Calculated properties

Crystal & Symmetry & System & Method & Remark & Result \\
\hline
orthorhombic Na3AuCo4O8 & Imm2, orthorhombic & - & r²SCAN+rVV10 & doubtful: it includes the strain energy of another functional's geometry & energy of formation -1.41 eV/atom \\
monoclinic ZrSe3 & P21/m, monoclinic & Fe_Zr center, 1/8 substitution & LDA & - & net spin moment of the cell 3.99 μB; largest spin moment on one atom 2.900 μB \\
Cd7ZnSe5Te3 & Pm & P substituting for Se (site 2 of 5), 1 in 10 & HSE06 & - & computed gap between filled and empty levels 0.000 eV \\
hexagonal Hf5Pt3 & P63/mcm, hexagonal & Hf_Pt (q = 0) center, in the platinum-rich limit, using a cell of 32 atoms & r²SCAN+rVV10 & doubtful: it includes the strain energy of another functional's geometry & defect formation energy 5.21 eV \\
tetragonal MgCd4Se5 & I-4, tetragonal & (100) surface plane, 9.6 Å thick layer & r2SCAN & - & ionization energy 5.79 eV \\
rhombohedral Sc2Te3 & R-3, rhombohedral & (11-20) surface plane, 3.5 Å thick layer & HSE06 & - & computed band gap 1.62 eV \\
orthorhombic Nb2W3MoC6 & Pmm2, orthorhombic & P_C center (site 4 of 6), P doping level: 16.7% & r2SCAN & - & density of states within about 0.4 eV of the Fermi level 0.338 states/eV per atom \\
monoclinic Rb2AcLaS4 & P2/m, monoclinic & As_S center (next to 2 Ac, 1 La and 3 Rb), 1/16 substitution & HSE06 & doubtful: it includes the strain energy of another functional's geometry & substitution energy 3.30 eV \\
trigonal MgPb2Se3 & P-3m1, trigonal & V_Se (q = 0) center (site 3 of 4), cell size N_atoms = 48 & LDA & - & computed widest gap near the Fermi level 0.256 eV; computed gap between filled and empty levels 0.256 eV \\
tetragonal LaCoBC & P4/nmm, tetragonal & (100) surface plane, 9.3 Å thick layer & PBEsol & - & work function 3.42 eV \\
delta′-Ti2N & - & Si_Ti center, Si doping level: 12.5% & PBEsol & - & density of states within about 0.4 eV of the Fermi level 0.506 states/eV per atom \\
monoclinic Cs2AuCdO & P21/m, monoclinic & (010) surface plane, 4.9 Å thick layer & HSEsol & - & computed band gap 1.54 eV \\
monoclinic V9Ir & C2/m, monoclinic & (110) surface plane, 7.9 Å thick layer & HSE06 & - & work function 4.24 eV \\
hexagonal Ti2Pt3Pd3 & P63/mmc, hexagonal & V_Pt (q = 0) center, cell size N_atoms = 48 & r2SCAN & - & density of states within about 0.4 eV of the Fermi level 0.360 states/eV per atom \\
Hf3Ir3GaGe2 & P-62m & - & PET-OMAD-S (machine-learned potential) & - & volume 16.1 Å³/atom \\
LaTlI & - & sheet & PBEsol+D3 & - & ionization energy 3.98 eV \\